DFT results

1. TaNb2Ge2 in P4/mbm, No. 127: r²SCAN electronic DOS in a window of about ±0.4 eV centered on the Fermi energy 0.505 states/eV per atom
2. WNi3 in P4/mmm: GGA-PBEsol crystal density 12.75 g/cm3, average nearest-neighbour interatomic distance 2.486 angstrom, unit-cell edge length a 2.616 angstrom, cell parameter along the c axis 6.852 angstrom, average distance from W to its 12 nearest neighbors 2.601 angstrom
3. MoCo3Pt4 in I4/mmm, No. 139: EAM (force field) shear modulus (VRH average) 64.88 GPa, Young's modulus E in the Hill approximation 178.2 GPa, elastic tensor component C11 286.1 GPa, elastic tensor component C12 207.5 GPa, elastic tensor component C13 213.5 GPa, elastic tensor component C33 270.8 GPa
4. Al2S2Te in I41md, No. 109: AM05 average electron effective mass 0.43 m_0
5. BaPbTi2O6 in P4mm, No. 99, superlattice with 1/1 periodicity: r²SCAN optical transition energy (median) 6.362 eV
6. AuCu2S2 in I4/mmm, No. 139: GGA-PBEsol mean atomic volume 16.3 A^3/atom
7. LiBS2 in I-42d: r²SCAN E_f -0.94 eV atom⁻¹
8. MnSeTe, sheet, two layers, parallel, Se over Mn: rVV10 (remark: doubtful) workfunction 4.66 eV